Simulation summary

- non-crystalline In-Ga oxide of metal composition In:Ga = 2:1, O atom (bonded to 2 In and 1 Ga; to 3 In and 1 Ga without the defect; 3.60 Å from the defect) at interstitial H (charge -1; as a hydroxyl; nearest metals In at 2.5 Å, Ga at 2.6 Å, In at 2.6 Å, In at 2.7 Å and In at 3.3 Å): LAK on r2SCAN geometries (remark: such values missed their lab check; a learned potential made the glass; metals trap two of the electrons, and in HSE06 such forms are almost never as stable as charge +1) C_Q(¹⁷O) 4.03 MHz
- α-quartz SiO₂(101̄0) surface with vicinal silanols at 7.6 per square nanometre, surface O atom (bonded to H and Si, and to Zr of the adsorbate; donating an H bond to O; level with the adsorbate-free surface's top heavy atom) beside intact adsorbed ZrCl4, θ = 0.76 nm⁻²: r2SCAN+rVV10 r(O-H) 1.01 Å, r(O-Si) 1.65 Å, O(surface)-Zr(adsorbate) bond distance 2.33 Å, H-bond distance between its own H and the accepting O atom 1.56 Å
- non-crystalline In-Ga oxide of metal composition In:Ga = 3:1, In atom (bonded to 5 O and 1 H; to 6 O without the defect; 2.36 Å from the defect) at an O vacancy holding one H (charge +1; as H on metal; the missing O was bonded to 3 In and 1 Ga; nearest metals In at 2.0 Å, In at 2.4 Å, Ga at 2.5 Å, In at 2.6 Å and In at 2.8 Å): r2SCAN (remark: not checked against measurements; a learned potential made the glass; includes a lasting rearrangement of the glass; without the cell's charged background, about 0.2 eV higher per unit of positive charge; with the core hole its sign may differ) initial-state ΔBE(In 1s) vs. the In mean in the defect-free film 0.23 eV, defect-induced initial-state shift in the In 1s binding energy of the same atom 0.24 eV
- Aurivillius-phase SrBi₂Ta₂O₉ (space group Cmc2₁), Ta-site Gd (Gd(Ta)): r2SCAN gadolinium Bader net charge at a total defect charge of 0 2.20 e, gadolinium Bader net charge at a total defect charge of -2 2.18 e
- Hf(NEtMe)4 adsorbed on bare MgO(100), molecular adsorbate, areal density 0.71 nm⁻²: r2SCAN+rVV10 shortest interfacial N-Mg bond, adsorbate N to substrate Mg 2.36 Å, shortest interfacial Hf-O bond, adsorbate Hf to substrate O 2.24 Å, largest Δr(Hf–N) upon adsorption 0.118 Å, largest Δr(C–N) upon adsorption 0.021 Å, largest Δr(C–H) upon adsorption 0.014 Å
- bare (101̄0)-oriented AlN surface, ordered monolayer of the carboxylic acid C13H10O2 (R-COOH → RCOO* + H*, R = biphenyl-4-yl, H* on a surface anion), surface density 2.59 molecules per nm², 2 in each cell: BEEF-vdW on rev-vdW-DF2 geometries (remark: not checked against measurements) average reaction energy per adsorbate (uncoated surface and gas as reference, negative = favourable) -4.74 eV
- (Ga, Lu) co-doped layered hexagonal AlN with 4.17% Ga and 4.17% Lu on the cation sites, layers held flat, fully relaxed, single Al₄₄Ga₂Lu₂N₄₈ SQS: r2SCAN (remark: the same calculation in HSE06 missed its lab check) computed electronic band gap (counting any defect levels) 3.60 eV
- gaseous Si(OMe)3(Me-amd), name: (N,N'-dimethylacetamidinato)trimethoxysilane: B2GP-PLYP-D3(BJ)//ωB97X-D3(BJ) (remark: not checked against measurements; the ion is at best metastable) vertical detachment energy of the anion 0.91 eV
- the aqueous cleavage of the Si-C bond of SiF3-CH2Cl (a cluster model of a low-k film, as made or after a plasma) by water, 3 further explicit waters, in pure water, associative path: PBE0-D3(BJ)/SMD//B3LYP-D4 (remark: this method missed its lab check) activation free energy at 25 °C (largest rise from the reactants or any earlier minimum) 134.6 kJ/mol, log10 of the Eyring rate constant per bond (s⁻¹) in pure water at 25 °C -10.8
- bare wurtzite ZnO(10-10), ordered monolayer of the sulfonic acid C18H38O3S (R-SO3H → RSO3* + H*, R = octadecyl, H* on a surface anion), 2.98 molecules per nm², 1 per cell: r2SCAN+rVV10 on rev-vdW-DF2 geometries (remark: not checked against measurements) average reaction energy per adsorbate (uncoated surface and gas as reference, negative = favourable) -4.33 eV
- ordered Hf₀.₅Zr₀.₅O₂ (space group Pc), Hf-site Si (Si(Hf)), net magnetization 0 μB (q = 0), 1 μB (q = -1), metastable geometry for q = -1: r2SCAN (remark: it has rearranged away from the named sites; such energies were too low in their lab check) vertical photoionization energy for electron emission from charge state -1 1.04 eV
- 2H-MoS₂, complex of S-site N and S-site F (N(S)–F(S)), 2H polytype, at the measured lattice, charge 0, C3v symmetry, local vibrational mode: the highest of 3: r2SCAN harmonic wavenumber shift Δν for ¹⁵N-for-¹⁴N substitution at the defect's nitrogen atom -16.4 cm-1
- Ru/Ag(100), single adatom at a close-packed step: r2SCAN+rVV10 (remark: this method missed its lab check on metal adatoms; one such structure, met by chance) atomic adsorption energy with respect to the isolated atom, once incorporated into or reconstructing the surface -3.839 eV
- the aqueous conversion of [Zr(C4H4O5)(OH)2(H2O)2] (distorted pentagonal bipyramidal, singlet, ligand bound by 1 alcohol OH and 2 carboxyl O, protonated at coordinated alcohol O) to [Zr(C4H4O5)(OH)2(H2O)] (octahedral, singlet, ligand bound by 1 alcohol OH and 2 carboxyl O, protonated at coordinated alcohol O), balanced by liquid water; ligand, in any protonation state: L-malate: r2SCAN-D4/SMD//B3LYP-D4 with no outer waters (remark: not checked against measurements) standard Gibbs free energy change at 25 °C 1.1 kJ/mol
- antipolar o-HfO₂ (Pbca) with 6.25% Sc cation substitution compensated by 1.56% vacancies on the O sublattice, epitaxial constraint: polar phase (001), biaxial strain -1%, orientation of lowest energy for this phase, 1 SQS, Hf₃₀Sc₂O₆₃: r2SCAN (remark: not checked against measurements) shortest cell edge in the pseudocubic setting 4.980 Å, intermediate pseudocubic lattice parameter 5.096 Å, longest pseudocubic axis 5.188 Å
- Ir(CO) adsorbed on Al/Ir-terminated IrAl(110) precovered with 6.8 Al(CH3) per nm², 1.02 nm² cell: r2SCAN+rVV10//rev-vdW-DF2 (remark: the same calculation in rev-vdW-DF2 missed its lab check on clean surfaces) formation energy (reference phases: Ir(s), CH₄(g), H₂O(g), H₂(g)) -0.09 eV, change in adsorption energy relative to the clean surface (positive = weaker binding) -2.42 eV